Simulation summary

## Y₁₇MnGa₅HfO₃₆(3 1 -1) (Cm)
DFT (r2SCAN) results
remark: may be polar
surface formation energy: 1.33 J/m2

## TiMoN₂ (titanium molybdenum nitride) (P6₃/mmc), (20-21) face
DFT (r2SCAN) results
surface formation energy: 1.77 J/m2

## SrCu₂O₃ (strontium copper oxide) (Cmmm), (1 0 1) face
r2SCAN+U results
surface formation energy: 0.98 J/m2

## MgAuW₃N₅ (magnesium gold tungsten nitride) (R3m), (0001) face
DFT (r2SCAN) results
surface formation energy: 1.56 J/m2

## CdSe₃I₂(11-20) (P-3)
DFT (r2SCAN) results
remark: perhaps lowered by a distortion
surface formation energy: 0.08 J/m2

## intermetallic V₂Re(10-14) (P-3m1)
DFT (r2SCAN) results
surface formation energy: 3.57 J/m2

## Au₃TaSe₄ (gold tantalum selenide) (P-43m), (1 1 1) face
r2SCAN+rVV10 results
remark: may be polar
surface formation energy: 0.57 J/m2

## Zr₂Ta₃C₃N(10-12) (P3m1)
DFT (r2SCAN) results
surface formation energy: 2.51 J/m2

## Mg₁₃InTe₇Se₇(10-17) (R3)
DFT (r2SCAN) results
surface formation energy: 0.50 J/m2

## V3Re3OsGe (R-3m), (21-31) surface
DFT (r2SCAN) results
surface formation energy: 3.09 J/m2

## intermetallic Zr₂ZnGa₅(0 0 1) (I-4m2)
DFT (r2SCAN) results
surface formation energy: 1.23 J/m2

## ZnIn₂SnP₄ (zinc indium tin phosphide) (I-42m), (2 1 1) face
DFT (r2SCAN) results
surface formation energy: 0.83 J/m2

## Mo₃Ni₂₀B₆ (molybdenum nickel boride) (Imm2), (0 0 1) face, no spin
DFT (r2SCAN) results
surface formation energy: 2.61 J/m2

## Ag₈PbMg₁₆CdGa₆S₃₂(0 1 1) (P1)
DFT (r2SCAN) results
remark: may be polar
surface formation energy: 0.59 J/m2

## pyrite-type cobalt phosphosulfide(1 0 0), no spin
r2SCAN+rVV10 results
surface formation energy: 1.62 J/m2

## intermetallic IrBe₃(11-20) (P6₃/mmc)
DFT (r2SCAN) results
surface formation energy: 1.77 J/m2